Calculated properties

* initially bare C-type (bixbyite) In2O3(111) after HCl adsorption to a surface coverage of 10.1 per square nanometer, 1.78 nm² supercell: r2SCAN+rVV10 (remark: a rebuilt layer, which a real surface needn't reach) broken back-bond count per simulation cell 15
* GaAs (110) surface, bare before adsorption, with 13.3 × 10¹⁴ H atoms/cm² adsorbed, 1.35 nm² supercell: r2SCAN+rVV10 (remark: a rebuilt layer, which a real surface needn't reach) broken back-bond count per simulation cell 3
* In0.5Ga0.5As (110) surface, bare before adsorption, with 1.4 × 10¹⁴ Cl atoms/cm² adsorbed, 1.46 nm² supercell: r2SCAN+rVV10 (remark: a rebuilt layer, which a real surface needn't reach; the alloy is an ordered stand-in) broken back-bond count per simulation cell 1
* a rearranged form of bare β-Si3N4(0001), after adsorbing 12.0 Cl per nm², 1.50 nm² cell: r2SCAN+rVV10 (remark: a rebuilt layer, which a real surface needn't reach) broken back-bond count per simulation cell 24